W6Mo in C2/m, No. 12 / DFT-PBE / DOS within ~0.2 eV of EF 0.471 states/eV per atom
TaC (tantalum monocarbide), thin (11-20)-oriented layer, about 8 Å thick, with Nb for the outermost Ta / DFT-PBE (remark: doubtful) / DOS within ~0.2 eV of EF 0.382 states/eV per atom
Sr2CuO3 (distrontium cuprate) in Immm, No. 71 / DFT-r2SCAN / DOS within ~0.2 eV of EF 0.114 states/eV per atom
PdTe2, (10-10) film, about 11 Å thick / DFT-PBE (remark: doubtful) / DOS within ~0.2 eV of EF 0.320 states/eV per atom
InSn in C2/m, No. 12, (010) surface plane, 4.9 Å film / optB88-vdW (remark: doubtful: the k-mesh, or the interpolation on it, may be too coarse) / DOS within ~0.2 eV of EF 0.527 states/eV per atom
TaVN in P4/nmm, No. 129 / DFT-r2SCAN / DOS within ~0.2 eV of EF 0.402 states/eV per atom
TiNiGa in P-62m, (10-10) surface, 5.8 Å film / DFT-r2SCAN / DOS within ~0.2 eV of EF 0.945 states/eV per atom
Mg2PdZn in P4/mmm / DFT-PBE / DOS within ~0.2 eV of EF 0.309 states/eV per atom
MnP-type zirconium monotelluride / DFT-PBE / DOS within ~0.2 eV of EF 0.407 states/eV per atom
Ta2AsP in Imm2, No. 44, (010) surface plane, 10.2 Å film / DFT-PBEsol / DOS within ~0.2 eV of EF 0.498 states/eV per atom
CoNiSi2, thin (010)-oriented layer, about 12 Å thick (on the ordered crystal's own axes) / PW91 / DOS within ~0.2 eV of EF 0.487 states/eV per atom
NbZn3, (111) film, about 9 Å thick, with Ir for the outermost Zn / DFT-PBEsol / DOS within ~0.2 eV of EF 0.728 states/eV per atom
rocksalt hafnium monocarbide, (110) surface plane, 9.9 Å film / DFT-PBE / DOS within ~0.2 eV of EF 0.310 states/eV per atom
VNiSi in F-43m, No. 216, (110) surface plane, 3.9 Å film / WC (remark: doubtful) / DOS within ~0.2 eV of EF 0.383 states/eV per atom / spin polarisation near the Fermi level 68.43 %
Ta3S5Te in Cm / optB88-vdW / DOS within ~0.2 eV of EF 0.342 states/eV per atom
dhcp palladium, (10-10) surface plane, 4.7 Å film / DFT-PBE / DOS within ~0.2 eV of EF 1.756 states/eV per atom
S phase (MgCuAl2), (001) surface plane, 14.1 Å film / r2SCAN+rVV10 / DOS within ~0.2 eV of EF 0.346 states/eV per atom
zinc-blende FeN in F-43m, (110) surface, 10.3 Å film / DFT (LDA) (remark: doubtful) / DOS within ~0.2 eV of EF 0.714 states/eV per atom
BaRu2P2 in I4/mmm, No. 139, (101) surface plane, 7.6 Å film / DFT-PBEsol / DOS within ~0.2 eV of EF 0.771 states/eV per atom
Au3CuIn2, thin (110)-oriented layer, about 8 Å thick / DFT-PBEsol / DOS within ~0.2 eV of EF 0.402 states/eV per atom
MnP in Pnma, (001) surface, 11.6 Å film / DFT-PBE (remark: doubtful) / DOS within ~0.2 eV of EF 1.229 states/eV per atom
rock-salt ZrC in Fm-3m, (001) surface, 9.4 Å film / WC / DOS within ~0.2 eV of EF 0.183 states/eV per atom
TaS2 (tantalum(IV) sulfide) in R-3m, No. 166 / vdW-DF2 / DOS within ~0.2 eV of EF 0.510 states/eV per atom
delafossite PdCoO2 in R-3m, (11-20) surface, 5.6 Å film / DFT-PBEsol / DOS within ~0.2 eV of EF 0.724 states/eV per atom